Crystal; Symmetry; System; Functional; Remark; Result
NiAl; Pm-3m; cleavage through a sheet of Cu on Ni sites in the (110) plane, 2.16 Cu per nm² or 1 per 4 primitive cells of the plane, neutral cell, cut between atomic planes 2.02 Å apart, with Ni and Al outermost on both sides; r2SCAN; -; "unrelaxed separation energy at an opening displacement of 2.2 Å 3.374 J/m²; unrelaxed W_sep at large separation 3.606 J/m²"
cubic CaO; Fm-3m; mode I cleavage on (211), separated between two adjacent mixed Ca–O layers, originally 0.98 Å apart; r2SCAN; -; "unrelaxed separation energy at an opening displacement of 1.4 Å 3.444 J/m²; unrelaxed separation energy at an opening displacement of 1.9 Å 4.513 J/m²; unrelaxed separation energy at an opening displacement of 2.6 Å 5.468 J/m²; unrelaxed separation energy at an opening displacement of 3.6 Å 6.102 J/m²; unrelaxed W_sep at large separation 6.330 J/m²"
tetragonal MoSi2; I4/mmm; cleavage along a (001) plane doped with Si at Mo sites, C11b structure, 2.44 Si/nm² or 1 Si per 4 primitive surface cells, neutral cell, separation across a 1.33 Å gap, both halves Si-terminated; r2SCAN; -; "unrelaxed separation energy at an opening displacement of 0.25 Å 0.347 J/m²; unrelaxed separation energy at an opening displacement of 0.45 Å 0.878 J/m²; unrelaxed separation energy at an opening displacement of 0.52 Å 1.078 J/m²; unrelaxed separation energy at an opening displacement of 0.65 Å 1.447 J/m²; unrelaxed separation energy at an opening displacement of 0.9 Å 2.107 J/m²; unrelaxed separation energy at an opening displacement of 1.4 Å 3.102 J/m²"
InP; F-43m; cleavage on the (111) plane, cut between atomic planes 2.56 Å apart, with In outermost on one side and P on the other; r2SCAN; may depend on the slab's thickness; unrelaxed W_sep at large separation 2.619 J/m²